formula  space group  functional  result
Nb2WCN2  Amm2, no. 38  r2SCAN meta-GGA  lattice constant a 2.865 Å; lattice constant b 2.955 Å; lattice constant c 15.29 Å; density 10.51 g/cm³; mean distance to the nearest neighbour 2.198 Å; shortest distance from C to its first shell of neighbours 2.220 Å
CaPbO2S  P4mm, no. 99  DFT (PBEsol)  volume 18.4 Å³/atom